Computed values

Q: What does DFT (PBEsol) give for the (11-20) surface of In3GaAs4 [P3m1] (8.4 Å film)?
A: The EA is 3.98 eV.

Task: estimate the SOGGA result for SnMnNa2O4 [P2/m].
Answer: density of electronic states g(E) within roughly 0.4 eV on either side of the Fermi level 0.150 states/eV per atom, spin polarization ratio near the Fermi energy 83.08 % and largest atomic spin magnetic moment 4.371 Bohr magnetons

Q: What does PET-OMat-S+D3(BJ) (machine-learned potential) give for Cl substituting for S (site 7 of 7) in MgZn6S7 [R3m] (1 in 21)?
A: The substitutional energy is 0.43 eV.

Task: estimate the vdW-DF-cx result for a NiCo2W(100) slab [I-4m2] (7.1 Å thick film).
Answer: WF 4.46 eV

Q: What does rVV10 give for the neutral H_i defect in YHBr2 [R3m] (28-atom supercell, referenced to the pure elements)?
A: The E_form is 2.60 eV.

Q: What does DFT (PBEsol) give for a Zr4GeSi(101) slab [P4/mcc] (4.1 Å thick film)?
A: The WF is 3.61 eV.

Q: What does HSE06 hybrid DFT give for MgSr4Ba5 [P4/mmm]?
A: The density of electronic states g(E) within roughly 0.2 eV on either side of the Fermi level is 0.984 states/eV per atom.

Q: What does r2SCANh give for Be2FrBO3F2 [R32]?
A: The theoretical widest band gap in the vicinity of the Fermi level is 7.034 eV and the theoretical energy of the lowest unoccupied state relative to the highest occupied state is 7.034 eV.

Q: What does DFT (PBEsol) give for Pd2Cs4TeSe3 [Pm]?
A: The direction-averaged optical dielectric constant is 6.977 and the zero-frequency electronic refractive index (directional average) is 2.641.

Task: estimate the r2SCAN meta-GGA result for a (0001) film of HfSi2 (around 11 angstroms thick, outermost hafnium swapped out for vanadium).
Answer: theoretical VBM–CBM gap 0.00 eV

Q: What does GW (G₀W₀@r2SCAN) give for Pb3SnS4 [Pmn21]?
A: The theoretical widest band gap in the vicinity of the Fermi level is 1.038 eV and the theoretical energy of the lowest unoccupied state relative to the highest occupied state is 1.038 eV.

Task: estimate the DFT (PBEsol) result for the neutral V_Mo defect in Co3MoW2 [Pmm2] (simulation box of 36 atoms).
Answer: density of electronic states g(E) within roughly 0.4 eV on either side of the Fermi level 1.220 states/eV per atom, spin polarization ratio near the Fermi energy -3.36 %, total spin magnetic moment of the cell 2.159 Bohr magnetons and largest atomic spin magnetic moment 0.237 Bohr magnetons